With LDA, we obtain for polar orthorhombic (Pca21) HfO2 with Tm on 12.5% of the cation sites and compensating vacancies on 3.12% of the O sites (stress-free, one quasi-random Hf28Tm4O62 cell) (remark: not checked against measurements) a VRH bulk modulus of 226 GPa and a VRH shear modulus of 95 GPa.

Calculations on Rh on Zr's site in monoclinic ZrO2 (P21/c) (net spin 1 μB at charge -4 and 0 μB at charge -5, in a metastable form at charge -5) with HISS (remark: one charge is never the lowest (negative U); it has rearranged away from the named sites; a lower electronic state was found; one vibration describes it poorly; the host also self-traps holes; such values missed their lab check) yield a 0 K emission peak width (FWHM) for capture of a VBM hole by the -5 charge state of 0.41 eV.

With transition-state theory on r²SCAN+rVV10, we obtain for the reaction Si-F + H2O → Si-OH + HF of one molecule with one Si-F bond in F-doped silicon oxide (SiOF) with 7 at.% F (amorphous Si<sub>36</sub>F<sub>8</sub>O<sub>68</sub> model) (for a single site chosen for its low-energy transition state, bond length 1.58 Å, the Si under attack bound to 1 F and 3 O and the departing F to 1 Si) (remark: not checked against measurements; the glass is a bond-switching model; may be several orders of magnitude too high; no tunnelling or back reaction) a log₁₀ k (k in s⁻¹, from the reactant complex, 25 °C) of 7.7 and a log₁₀ of the pseudo-first-order rate constant per bond in s⁻¹, in equilibrium with gas at 1 bar and 25 °C of -6.0.

With harmonic transition-state theory on r²SCAN+rVV10//rev-vdW-DF2, we obtain for the reaction CH3CH2OH* + F* → CH3CH2O* + HF* on Ir(111) (remark: the same calculation in rev-vdW-DF2 missed its lab check on barriers; a lower minimum lies just before the saddle) a log10 k<sub>fwd</sub> (s⁻¹ per site, unit coverages) at 200 °C of 11.9, a log10 k<sub>fwd</sub> (s⁻¹ per site, unit coverages) at 300 °C of 12.2 and a log10 k<sub>fwd</sub> (s⁻¹ per site, unit coverages) at 400 °C of 12.5.

With RPBE ΔSCF on r²SCAN+rVV10 geometries, we obtain for a C atom (in CH3; bonded to 3 H, and to Ru of the surface; one of 2 alike) of reacted GaMe3 (split into CH3Ga (on Ru) and 2 × CH3 (on Ru)) on Ru(0001)-(2×2) with 0.25 ML of O in hcp sites (adsorbed at an areal density of 0.99/nm²) (remark: its lab check passed, but had no case like this; other products may be lower) a C 1s BE (vs. E<sub>F</sub>, one-point calibration to experiment) of 282.55 eV.

With PBEsol on HSE06 geometries, we obtain for the V<sub>In</sub>-V<sub>P</sub> complex in ZB indium phosphide (charge +1, spin 1/2, about Cs symmetry, nucleus: P with 3 In at 2.51 to 2.53 Å, 3.98 Å from the atom with the most spin, mean of 2 alike) an atomic spin population (Voronoi partitioning) of 0.040 electrons.

Calculations on Al<sub>3</sub>Sc(111) / SiO<sub>2</sub>(0001) α-quartz (O-terminated) coincidence interface containing interstitial C (A = 0.87 nm² per solute, coincidence lattice of 3:4 surface meshes, azimuthal rotation 30°, SiO<sub>2</sub> strained by 1.7% and 1.7%) with PBEsol (remark: the same calculation in r2SCAN missed its lab check; an idealized interface, with no sites tried inside the SiO2; the partner has distorted; a lower structure may exist; the fracture surfaces are metastable; the conductor would break within itself first; the bare oxygen-rich face may have a lower form) yield a solute-induced change in the work of separation per solute atom in the Rice-Wang model, solute on the Al<sub>3</sub>Sc side after fracture (negative = embrittling) of 0.04 eV.

With scalar-relativistic r²SCAN, we obtain for an isolated pair of neutral Ne and Au atoms (lowest electronic state found, relative to the separate atoms) (remark: not checked against measurements) an interatomic potential energy U(r) at r = 0.25 Å of 7581.4 eV, an interatomic potential energy U(r) at r = 0.3 Å of 4856.0 eV, an interatomic potential energy U(r) at r = 0.35 Å of 3260.9 eV, an interatomic potential energy U(r) at r = 0.4 Å of 2279.6 eV, an interatomic potential energy U(r) at r = 0.45 Å of 1636.0 eV and an interatomic potential energy U(r) at r = 0.5 Å of 1192.8 eV.

Calculations on the gas-phase dissociative electron attachment e⁻ + SiCl2(NHtBu) → SiCl2⁻ + NHtBu with B2GP-PLYP-D3(BJ)//ωB97X-D3(BJ) (remark: not checked against measurements) yield a thermochemical threshold at 0 K of 1.45 eV.

Calculations on the band of the wag of H bonded to two Si (one mode per cell) at the reacting site after the step Si2H5* → SiH* + SiH4(g) (at two bonded surface atoms (Si-Si2H5 and Si-H)) on otherwise H-terminated Si(110) (cell covering 1.3 square nanometres) with r²SCAN+rVV10 (remark: not checked against measurements; this method's intensities are noisy on Si and Ge, and weak ones by twofold or more; the product may have lower forms) yield an infrared intensity per cell for polarization perpendicular to the surface of 0.2 km/mol.

Calculations on a W<sub>Y</sub> center in rhombohedral yttrium oxyfluoride (R-3m) with r²SCAN with HSE06 band edges (remark: spin-orbit coupling matters here, and is left out; less sure for a partly filled d or f shell; the host's gap may be too narrow) yield a (3+/2+) triple donor level above the valence band of 2.72 eV, a (3+/2+) triple donor level below the conduction band of 3.92 eV, a (2+/1+) double donor level above the valence band of 3.37 eV, a (2+/1+) double donor level below the conduction band of 3.27 eV, a (1+/1-) transition level above the valence band of 5.03 eV and a (1+/1-) transition level below the conduction band of 1.61 eV.

With r²SCAN with HSE06 band edges, we obtain for Ti on Y's site in YAG (Y3Al5O12) (Ia-3d) (remark: such peaks were too low in GaN; this method missed its lab check on levels) a PL peak position for radiative hole capture by the 0 charge state of 2.38 eV.

Calculations on CHNH<sub>2</sub>_ads on molybdenum (321) with optB88-vdW//rev-vdW-DF2 (remark: the same calculation in rev-vdW-DF2 missed its lab check) yield a formation energy taking CH<sub>4</sub>(g), NH<sub>3</sub>(g) and H<sub>2</sub>(g) as reference states of 0.37 eV.

With scalar-relativistic r²SCAN, we obtain for an isolated neutral Cr–Au atom pair (most stable electronic state found within the spin-unrestricted approach) a spin-squared expectation value ⟨S²⟩ at 2.2 Å of 8.80.

Calculations on Ti(NMe2)4 adsorbed on Ge(100)-(2×1), with one Cl on each dimer atom (molecular adsorption, coverage 0.78 nm⁻²) with rev-vdW-DF2//r²SCAN+rVV10 (remark: not checked against measurements; the gap nearly closes, so it's sensitive to the cell and method; at best metastable, as a reacted form is lower in r2SCAN+rVV10) yield an adsorption energy E<sub>ads</sub> (negative = exothermic) of -0.59 eV.

With r2SCAN, we obtain for a Ga atom (bonded to 4 O; to 5 O without the defect; 3.25 Å from the defect) at an O vacancy holding one H (charge +1; as H on metal; the missing O was bonded to 2 In and 2 Ga; nearest metals Ga at 1.8 Å, Ga at 2.2 Å, In at 2.3 Å, In at 2.7 Å and Ga at 3.5 Å) in amorphous oxide of In and Ga in the atomic ratio 1:2 (remark: such values missed their lab check; a learned potential made the glass; includes a lasting rearrangement of the glass; the sign means little, as η is near 1) a ⁷¹Ga C_Q of 14.3 MHz and an electric field gradient asymmetry parameter of 0.96.